Crystal, Case, Functional, Remark, Ferroelectric switching energy barrier [meV per formula unit]
"wz-AlN:Mg,Si with 8.33% Mg and 8.33% Si as percentages of all cation sites", "(0001) film, +2% biaxial strain, one Al40Mg4Si4N48 SQS, lowest-barrier unconstrained switching path found, 48 f.u.", r2SCAN+rVV10, not checked against measurements, 76.1